Computed values

| Formula | Symmetry | Functional | Formation energy [eV/atom] |
|---|---|---|---|
| CsWO3F | P-1 | r2SCAN meta-GGA | -2.59 |
| orthorhombic AcSi | Cmcm | r2SCAN+rVV10 | -0.68 |
| rhombohedral Tl23Cd(P2O7)6 | R3 | r2SCAN meta-GGA | -1.77 |
| triclinic Au2SiS3 | P-1 | r2SCAN meta-GGA | -0.41 |